Computed values

ωB97X-D3(BJ) run on gaseous S2Cl2, name: disulfur dichloride finished: Hirshfeld atomic charge of each Cl = -0.07 e, Hirshfeld atomic charge of each S = 0.07 e